DFT results

C on In's site in InAl3As4 (P-43m) (an ordered alloy) was studied in r2SCAN with HSE06 band edges (remark: such peaks were too low in GaN; this method missed its lab check on levels), where its emission peak energy for radiative hole capture in charge state 0 equals 1.14 eV.